Crystal, Case, Method, Remark, Result
atomic Rh adsorbed on Rh(111), -, rev-vdW-DF2, this method missed its lab check, E_f vs. bulk Rh 1.55 eV
"one Au atom on free-standing monolayer 1T-PtSe2 with two Se vacancies, one in each face and as close as they can be", "where it lands, in a periodic sheet of 46 atoms", HSE06+rVV10 on r2SCAN+rVV10 geometries, -, energy of the highest occupied state referenced to the atom-side vacuum level -5.41 eV; E_LUMO − E_vac (atom side) -4.37 eV